First-principles data

ωB97M-V//ωB97X-D3(BJ) run on the gas-phase abstraction Cu(acac)2 + Cl → Cu(CH3C(O)CHC(CH2)O)(acac) + HCl, acac: acetylacetonate finished: Eckart tunneling factor at the highest transition state (100 °C) = 1, Eckart tunneling factor at the highest transition state (200 °C) = 1, Eckart tunneling factor at the highest transition state (300 °C) = 1, Eckart tunneling factor at the highest transition state (400 °C) = 1
rev-vdW-DF2 run on the reaction SiCl4* → SiCl3* + Cl* on Si-terminated tetragonal WSi2(112) precovered with 2.4 O per nm², 1.24 nm² cell (remark: this method missed its lab check on clean surfaces' barriers; the surface itself rearranges; the layer has a lower arrangement that the search missed; counts from the reactant's rearranged layer; the top may be too high, as its layer is in a higher form than the reactant's) finished: reverse activation barrier from the separately adsorbed products = 2.49 eV
HSE06 (partly with r²SCAN force constants) + T-matrix and Boltzmann transport run on ZnInGaO4 (indium gallium zinc oxide) in R3m, B_In, ordered model, charge +3, 1 unpaired electron, B relaxed off the site, no free-carrier scattering, 1e20 defects/cm³, averaged over directions (remark: the same calculation in r2SCAN missed its lab check on dopants that give free carriers; the defect's scattering is probably a little low; leaves out scattering by the defect's spin or reorientation; the real, disordered material conducts heat much less well) finished: lattice thermal conductivity at 200 K = 22.9 W/(m K), lattice thermal conductivity at 400 K = 12.1 W/(m K), lattice thermal conductivity at 600 K = 8.36 W/(m K)
PBEsol on r²SCAN geometries run on Pd2Si (palladium silicide) in P-62m, interstitial iridium diffusion (remark: not checked against measurements; the whole cell distorts, so it may depend on the cell's size) finished: migration barrier (within the (001) plane) = 2.39 eV, migration barrier (in all three dimensions) = 3.12 eV, solution energy at the highest saddle (against bulk Ir) = 3.29 eV, migration barrier as a true interstitial, never resting on a host atom's site = 2.88 eV
one-shot HSE06 on r²SCAN+rVV10 orbitals and geometries run on a free-standing (-111) film of 3 cation layers cut from monoclinic (P21/c) HfO2, with 4 H2O taken up on each face per 44 Å² cell (remark: not checked against measurements; some molecules are loosely bound and turn easily; sensitive to the arrangement of H; the k-mesh can miss a band edge) finished: ionisation energy (mean of both faces) = 6.30 eV, electron affinity (mean of both faces) = 0.62 eV
r²SCAN+rVV10//rev-vdW-DF2 run on reaction Al(CH3CH(CH2)CH3)3Cl* + ZrCpCl2* → Al(CH3CH(CH2)CH3)2Cl* + Zr(CH3CH(CH2)CH3)CpCl2* on Al-terminated D023-ZrAl3(110) (remark: the same calculation in rev-vdW-DF2 missed its lab check) finished: activation barrier from the separately adsorbed reactants = 1.55 eV
ωB97M-V/SMD//B3LYP-D4 run on Hf(OH)3–OHf(OH)3 + H2O (aqueous Hf–O cleavage, HfO2 cluster model), 4 further explicit waters, in pure water, hydrolysis (remark: this method missed its lab check; includes the metal's uptake of water; the metal may hold too few waters; forms with a further bridge, which can be much lower, were left out) finished: electronic energy of the reactant complex relative to the separated reactants = -192.4 kJ/mol, electronic energy of the transition state relative to the separated reactants (Hf-O breaks) = -141.0 kJ/mol, electronic energy of the product complex relative to the separated reactants = -158.8 kJ/mol
DFT-r2SCAN run on zinc-blende GaAs in F-43m, Te on As's site next to interstitial H, charge 0, C3v symmetry finished: bond length H-Ga (at the defect, 64-site cell, one k-point) = 1.610 Å, net spin moment = 0 μB
DFT-r2SCAN run on O vacancy with added F near the interface of amorphous Al2O3 on β-Ga2O3(-201), 3.3 Å into the β-Ga2O3 from interface 1 (remark: one site in one model; not checked against measurements) finished: passivation reaction energy (negative if exothermic) exchanging atoms with F2 molecules (Fermi level at mid-gap of β-Ga2O3) = -4.91 eV, passivation reaction energy (negative if exothermic) from HF, releasing 1/2 H2 (Fermi level at mid-gap of β-Ga2O3) = -2.09 eV
HSE06-D3//r²SCAN+rVV10 run on SiH2(NHtBu)2 adsorbed on bare Si0.5Ge0.5(100), with buckled dimers (p(2×2)), coverage 0.41 per nm², reacted: split into SiC4H12N (on Ge and Si) and C4H10N (on Si), 1 Si-N bond opened (remark: the same calculation in r2SCAN+rVV10 missed its lab check; one random arrangement of the alloy; other products may be lower) finished: reactive adsorption energy from the gas (negative if exothermic) = -2.96 eV
DFT-PBEsol run on α-cristobalite SiO2(101) with 4.9 single silanols per nm², band of the O-H stretch of hydrogen-bonded OH bonded to Si (one mode per cell) at the reacting site before the step O-Ru(C5H5)* + H2O → O-Ru(OH)* + CpH (earlier: RuCp2 binds at O-H and loses Cp as CpH), 1.6 nm² cell (remark: not checked against measurements) finished: infrared intensity (per cell, field normal to the surface) = 30 km/mol
r²SCAN+rVV10 run on supported Mn_4 cluster on bare TaC(100), lowest form found, unreacted with the surface (remark: this method missed its lab check) finished: binding energy per atom against isolated adatoms (positive if bound) = 0.77 eV, energy to detach one atom as an isolated adatom = 1.30 eV, binding energy per atom against free atoms (positive if bound) = 2.95 eV, energy to split into adsorbed clusters of 2 and 2 atoms = 1.29 eV
r²SCAN+rVV10 run on single Cl adatom on a MoTe2 monolayer (remark: not checked against measurements) finished: adsorption energy from the free atom (negative if bound) = -1.389 eV
rev-vdW-DF2//r²SCAN+rVV10 run on rhodium (111) surface, bare before adsorption, with 12.1 × 10¹⁴ Cl atoms/cm² adsorbed, reaction 1/2 Cl2(g) → Cl(surface), 0.75 nm² cell (remark: r2SCAN+rVV10 missed its lab check; a rebuilt layer, which a real surface needn't reach; r2SCAN+rVV10's magnetism here may be an artefact) finished: mean reaction energy (from zero up to this coverage) = -1.39 eV, mean reaction energy (from 8.0 per nm² up to this coverage) = -0.61 eV
ωB97M-V//ωB97X-D3(BJ) run on reactant complex of the gas-phase abstraction Rh(acac)3 + CH3 → Rh(CH3C(O)CHC(CH2)O)(acac)2 + CH4, doublet; acac: acetylacetonate (remark: not checked against measurements) finished: enthalpy at 298 K relative to the separated reactants = -8.4 kJ/mol
r²SCAN-D4//ωB97X-D3(BJ) run on gas-phase protolytic release of cyclopentadiene from CpTa(CO)4 by PH3, leaving Ta(PH2)(CO)4 (remark: the same calculation in ωB97M-V missed its lab check on transition metals' reaction enthalpies) finished: reaction enthalpy at 298 K = 222.5 kJ/mol
r²SCAN with semicore states run on amorphous In-Ga oxide (In:Ga = 1:2), Ga atom (bonded to 4 O at 1.78 to 1.90 Å), defect-free, quenched sample 3 (remark: such values missed their lab check; a learned potential made the glass) finished: quadrupole coupling C_Q of ⁷¹Ga = -30.0 MHz
CCSD(T)//ωB97X-D3(BJ) run on protolytic elimination of HI from Ta(NH2)3I2 + NH3 to form Ta(NH2)4I in the gas phase (remark: the same calculation in ωB97M-V missed its lab check on activation energies; the saddle lies below the separated products; its basis overbinds saddles with such heavy atoms, so the barrier is probably too low) finished: activation enthalpy at 298 K (from separated reactants, singlet path) = 29.1 kJ/mol
HSE06 on r²SCAN geometries run on amorphous Ga-Zn oxide (Ga:Zn = 1:1), O atom (neighbours Zn at 1.88 Å (which has 4 O), Zn at 1.96 Å (4 O), Zn at 1.97 Å (4 O), Zn at 2.04 Å (3 O); 3.03 Å from the defect) at interstitial H (charge -1; as H on metal; nearest metals Zn at 1.6 Å, Ga at 2.1 Å, Ga at 2.4 Å, Zn at 3.0 Å and Zn at 3.1 Å) (remark: such values missed their lab check; a learned potential made the glass; usually not the lowest form at this charge) finished: quadrupole coupling C_Q of ¹⁷O = -1.79 MHz, field-gradient asymmetry η = 0.59
HSE06 ΔSCF on r²SCAN+rVV10 geometries run on Ge(100)-(2×1), with one OH and one H on each dimer, and every OH on the same side of the row, surface O atom (bonded to H and Ge, and to Zr of the adsorbate; 0.1 Å above the adsorbate-free surface's top heavy atom) beside reacted ZrCl4 (split into Cl3HOZr (with OH from the slab, on O) and Cl (on Ge)), coverage 0.78 per nm² (remark: its lab check passed, but had no case like this; other products may be lower) finished: core-level O 1s binding energy (from the vacuum level of the adsorbate-free surface, calibrated to one measured line) = 537.01 eV
DFT-r2SCAN run on near-interface V_Si in the pseudomorphic Si/Si0.75Ge0.25(001) heterostructure, 2.0 Å into the Si from interface 1, at a site bonded to 4 Si, Fermi level at the VBM of Si0.75Ge0.25, against Si (remark: one site in one model; not checked against measurements) finished: formation energy (charge -2) = 4.81 eV
ωB97M-V/SMD//B3LYP-D4 run on cleavage of the Ge–O bond by aqueous HF2⁻ in the Ge(OH)3-OGe(OH)3 cluster model of GeO2, 4 further explicit waters, etchant at 1 mol/L, associative path (remark: this method missed its lab check) finished: electronic energy of the product complex relative to the separated reactants = -108.7 kJ/mol
PBEsol on HSE06 geometries run on rutile GeO2 in P42/mnm, Cu on Ge's site, charge 0, spin 3/2, about Cs symmetry, nucleus: Cu with 6 O at 1.90 to 1.98 Å, part of the defect and with the most spin (remark: not checked against measurements; not a gapped ground state in this method) finished: quadrupole coupling eQVzz/h of ⁶³Cu = 0.37 MHz
DFT-r2SCAN run on 4H-silicon carbide, Ta_C, 4H polytype, quasi-cubic (k) C site, charge +2, 1 unpaired electron, Ta relaxed off the site finished: distance from Ta to C (the nearest C among the neighbors of Ta and of its starting site) = 2.31 Å, stretching force constant between Ta and C (the nearest C among the neighbors of Ta and of its starting site) = 8.1 eV/Å², distance from Ta to Si (the 2 nearest Si among the neighbors of Ta and of its starting site) = 2.33 Å, stretching force constant between Ta and Si (the 2 nearest Si among the neighbors of Ta and of its starting site) = 17.0 eV/Å², distance from Ta to Si (the 3rd nearest Si among the neighbors of Ta and of its starting site) = 2.38 Å, stretching force constant between Ta and Si (the 3rd nearest Si among the neighbors of Ta and of its starting site) = 11.9 eV/Å²
ωB97X-D3(BJ) run on the gas-phase oxidative addition IrCl3 + N2H4 → Ir(NH2)2Cl3 finished: Hirshfeld charge on the Ir in the first reactant = 0.28 e, N-N distance (reacting bond in the second reactant) = 1.42 Å, N-N Mayer bond order (reacting bond in the second reactant) = 1.08, Hirshfeld charge on the N at the reaction site in the second reactant = -0.23 e
r²SCAN+rVV10 run on supported In_2 cluster on bare TiC(100), lowest form found, unreacted with the surface (remark: this method missed its lab check) finished: binding energy per atom against isolated adatoms (positive if bound) = 0.04 eV, energy to detach one atom as an isolated adatom = 0.08 eV, binding energy per atom against free atoms (positive if bound) = 2.34 eV
DFT-PBEsol run on 6-atom rhenium cluster adsorbed on θ-TaN(0001) whose next N sites are all filled by NH, lowest form found, unreacted with the surface (remark: the same calculation in r2SCAN+rVV10 missed its lab check; rests on an intact structure that is metastable against reacting with the surface; an idealized termination) finished: binding energy per atom against isolated adatoms (positive if bound) = 1.60 eV, energy to detach one atom as an isolated adatom = 2.84 eV, energy per atom relative to the bulk metal = 3.11 eV, binding energy per atom against free atoms (positive if bound) = 5.68 eV, energy to split into adsorbed clusters of 4 and 2 atoms = 3.48 eV, energy to split into adsorbed clusters of 3 and 3 atoms = 1.26 eV
r²SCAN+rVV10 run on Cl diffusion along the coincidence interface of Cu(111) with two sheets of 2H-MoS2, matched at 19:12 surface cells, rotated by 6.6°, MoS2 strained by -0.2% and -0.2% (remark: the same calculation in r2SCAN missed its lab check; an idealized interface) finished: migration barrier of the pair of substitutional Cl and a vacancy on Cu sites (along [-101]) = 1.14 eV, migration barrier of the pair of substitutional Cl and a vacancy on Cu sites (along [1-21]) = 1.14 eV
r²SCAN-D4//ωB97X-D3(BJ) run on the gas-phase dissociative electron attachment e⁻ + GaCl2(hmds) → GaCl(hmds) + Cl⁻, hmds: bis(trimethylsilyl)amido (remark: not checked against measurements) finished: thermochemical threshold energy at 0 K = 0.69 eV
optB88-vdW on rev-vdW-DF2 geometries run on unmodified copper (100), ordered monolayer of the phosphonic acid C6H6F9O3P (R-PO(OH)2 → RPO3H* + ½ H2, R = 1H,1H,2H,2H-perfluorohexyl), 2.25 molecules per nm², 1 per cell (remark: not checked against measurements) finished: reaction energy per molecule (from the uncoated surface and the gas, negative if favourable) = -2.15 eV
r²SCAN ΔSCF on r²SCAN+rVV10 geometries run on clean (111) surface of Cu2O, C atom (bonded to H, O and 2 C) of intact adsorbed iPrOH, coverage 0.81 per nm² (remark: not checked against measurements; another termination may be more stable; the surface is metastable, as it has a lower form; includes a rearrangement of the slab; less sure, as electrons probably drifted into a level that the hole pulls down) finished: core-level C 1s binding-energy shift (relative to C bonded to H, O and 2 C in gaseous iPrOH) = -0.01 eV, final-state (screening) part of the C 1s shift (relative to C bonded to H, O and 2 C in gaseous iPrOH) = -1.63 eV
r²SCAN+rVV10 run on a free-standing (100) film of 6 cation layers cut from polar orthorhombic (Pca21) Hf0.5Zr0.5O2, polar axis c, Hf and Zr in alternate planes, 1×2 cell, bare, doped with 1 Si for Hf per 51 Å² cell, dopants in the second cation layer at the face with the lower vacuum level before doping (remark: not checked against measurements; the doped film is only metastable) finished: mean change on doping in the bond vectors of cation layer 1 (counted from the face with the higher vacuum level before doping) = 0.02 Å, mean change on doping in the bond vectors of cation layer 2 (counted from the face with the higher vacuum level before doping) = 0.04 Å, mean change on doping in the bond vectors of cation layer 3 (counted from the face with the higher vacuum level before doping) = 0.07 Å, mean change on doping in the bond vectors of cation layer 4 (counted from the face with the higher vacuum level before doping) = 0.17 Å, mean change on doping in the bond vectors of cation layer 5 (counted from the face with the higher vacuum level before doping) = 0.41 Å, mean change on doping in the bond vectors of cation layer 6 (counted from the face with the higher vacuum level before doping) = 0.34 Å